Simulation summary

HSE06 predicts that rhombohedral InAl(BO3)2 (space group R-3, #148) has a theoretical band gap of 6.00 eV.

r2SCAN+U predicts that rhombohedral LuV(BO3)2 (space group R-3, #148) has a theoretical band gap of 1.69 eV.

r²SCAN gives tetragonal Zr2CuSb3 (space group P-4m2, #115) a theoretical band gap of 0.00 eV.

HSE06 predicts that calcium ferrite-type CaAl2O4 has a theoretical band gap of 6.75 eV.

HSE06 gives tungstenite (WS2) (space group P63/mmc, #194) a theoretical band gap of 1.53 eV. As measured, it has a band gap of 1.4 eV (bulk, indirect).

r²SCAN predicts that triclinic Ni15O16 (space group P-1, #2) has a theoretical band gap of 0.00 eV.

HSE06 gives trigonal MoB3As5 (space group P3m1, #156) a theoretical band gap of 0.82 eV.

r²SCAN gives tetragonal V2O (space group P42/mnm, #136) a theoretical band gap of 0.00 eV.

r2SCAN+U predicts that tetragonal Zn3Ni13O16 (space group P4/mmm, #123) has a theoretical band gap of 2.62 eV.

GGA-PBEsol predicts that rhombohedral YScSe2 (space group R-3m, #166) has a theoretical band gap of 0.00 eV.

r²SCAN predicts that orthorhombic Ca3Ta4Nb2O12 (space group Pmm2, #25) has a theoretical band gap of 1.45 eV.

HSE06 predicts that monoclinic NaLiSb2 (space group P21/c, #14) has a theoretical band gap of 0.87 eV.

HSE06 gives monoclinic Hg2NbSbO6 (space group C2, #5) a theoretical band gap of 3.14 eV.

HSE06 predicts that rhombohedral Mg13Se7S6 (space group R-3m, #166) has a theoretical band gap of 2.81 eV.

r²SCAN gives CaNiCo2O6 (space group Cmcm) a theoretical band gap of 1.01 eV.

r2SCAN+rVV10 predicts that Bi2Nb3Te5 (space group I-43m) has a theoretical band gap of 0.75 eV.